formula & case & theory & remark & result \\
\hline
a-Si$_{4}$O$_{5}$N$_{2}$ & reaction Si-O + HBr → Si-Br + H-O of one molecule with one Si-O bond, product structure for one 1.66 Å bond taken as typical, between an attacked Si with 3 O and 1 N nearest neighbours and a leaving O with 2 Si at 93° to the bond & r²SCAN+rVV10 & a learned potential made the glass; the attacked bond doesn't fully break & Si(attacked)–O(leaving) distance 1.83 Å; d(Si–Br) between the attacked atom and the Br from the molecule 2.31 Å; distance d(Br–H) between the molecule's Br and the H being transferred 3.53 Å; distance d(O–H) between the leaving and transferred atoms 0.97 Å \\
SiO$_{2}$ (amorphous, Si:OH = 6:1, model formula Si$_{36}$O$_{75}$H$_{6}$) & reaction Si-OH + CH3OH → Si-OCH3 + H2O of one molecule with one Si-OH bond, at one 1.61 Å bond picked as typical, with the attacked Si bonded to 4 O, and the leaving O to 1 H and 1 Si at an angle of 127° to the bond, with the molecule beside it, before it reacts & r²SCAN+rVV10 & the glass is a bond-switching model & Si(attacked)–O(leaving) distance 1.61 Å; d(Si–O) between the attacked atom and the O from the molecule 3.57 Å; distance d(O–H) between the molecule's O and the H being transferred 0.97 Å; distance d(O–H) between the leaving and transferred atoms 3.98 Å \\
a-SiOCN (11 at.% H, Si$_{40}$O$_{40}$N$_{18}$C$_{10}$H$_{14}$ supercell) & reaction Si-O + HBr → Si-Br + H-O of one molecule with one Si-O bond, at one 1.61 Å bond picked as typical, with the attacked Si bonded to 2 O, 1 N and 1 C, and the leaving O to 2 Si at an angle of 152° to the bond, in the product & r²SCAN+rVV10 & the glass is a bond-switching model; the attacked bond doesn't fully break & Si(attacked)–O(leaving) distance 1.74 Å; d(Si–Br) between the attacked atom and the Br from the molecule 2.61 Å; distance d(Br–H) between the molecule's Br and the H being transferred 4.01 Å; distance d(O–H) between the leaving and transferred atoms 1.02 Å \\